The (101) face of C16 FeZr2 (10.4 Å thick layer) was studied in GGA-PBEsol, where its work function equals 3.80 eV.
Within LDA+U, the (100) face of CoCu2O3 (Pmmn) (5.7 Å thick layer) (remark: not the ground state) is found to have a work function of 5.79 eV.